Ta(HBr)(NH2) adsorbed on the nitrogen-terminated (10-11) face of epsilon-phase TaN / rev-vdW-DF2 / shortest Ta–N bond length between adsorbate and surface: 1.99 Å / shortest adsorbate-surface Ta-Ta bond length: 2.82 Å / shortest N–Ta bond length between adsorbate and surface: 2.41 Å / intramolecular Ta–Br bond length of the adsorbed species: 2.69 Å / intramolecular Br–H bond length of the adsorbed species: 1.51 Å / intramolecular Ta–N bond length of the adsorbed species: 2.09 Å